First-principles data

- Y-Pd-Ag-Ga compound Y₄PdAg₂Ga (R3̄m, no. 166), indium replacing gallium (In_Ga), 1 in 4: HSEsol D(E) averaged from about 0.4 eV below to about 0.4 eV above EF 0.509 states/eV per atom